Calculated properties

G0W0 with the Bethe-Salpeter equation (from r²SCAN) predicts that K2NiF4-type Ca2GeO4 (remark: estimated for the indirect exciton, with the direct one at 5.99 eV) has a calculated G0W0+BSE optical gap of 5.46 eV.

the RPA on a reaction (on r²SCAN's orbitals) predicts that B1 Co1 (Pnma, orthorhombic) (reaction: uptake_S) has an energy released on reaction with solid S (RPA) of 0.70 eV per S atom.

r²SCAN predicts that the Co1 Ga1 Mn4(201) surface (P4_2/mmc, tetragonal) has a workfunction of 3.98 eV.

r²SCAN predicts that BaY2WTe6 (P-1) has a formation energy per atom of -1.24 eV per atom.

r²SCAN predicts that the Cu4 O8 Ti2 Zr1(010) surface (P2/m, monoclinic) has a surface energy per unit area of 0.68 J m-2.

r²SCAN gives F6 Mo1 Na3 (P2_1/c, monoclinic) a cell volume per atom of 13.1 Å3/atom.

r²SCAN gives the Ge1 La1 Li1(11-20) surface (P6_3mc, hexagonal) a workfunction of 2.75 eV.

PBEsol+DMFT at 600 K with a fixed double counting, paramagnetic gives Fe6 Ge1 Sb1 Ta3 Zn1 (Imm2, orthorhombic) (double counting: fixed, bands: pbesol, kelvin: 600) a charge gap of the paramagnetic DMFT solution of 0.0 eV, a m*/m_DFT from DMFT of 2.05, a Sommerfeld parameter γ per f.u. in dynamical mean-field theory (DMFT) of 68.0 mJ/(mol K²), a maximum single-axis long-lived local moment of the paramagnetic phase from DMFT of 0.64 Bohr magnetons and a largest equal-time local moment along one axis in DMFT of 1.77 Bohr magnetons.

r²SCAN+rVV10 gives Cu1 S3 Se1 (P2_12_12_1, orthorhombic) a cell volume per atom of 20.9 Å3/atom.

r²SCAN gives Rh1 S4 Sc1 Sr1 (P-1, triclinic) a crystal density of 3.83 g/cc, an energy above the lowest-energy combination of other phases of 34 meV atom⁻¹ and an E_coh of 4.99 eV per atom.

r²SCAN predicts that Co3 Mo1 Ni3 (P2_1/m, monoclinic) has a crystal density of 9.46 g/cc, an energy above the lowest-energy combination of other phases of 25 meV atom⁻¹ and an E_coh of 4.83 eV per atom.

r²SCAN predicts that Cr1 Mg2 Zr1 (P2_1/m, monoclinic) has a crystal density of 3.78 g/cc, an energy above the lowest-energy combination of other phases of 121 meV atom⁻¹, an E_coh of 3.04 eV per atom and a D(E_F) of 0.57 per eV per atom.